{"compound": "ordered AgIn0.5Ga0.5Se0.5Te1.5", "space_group": "P1", "method": "AM05", "volume per atom [Å³ per atom]": 30.9}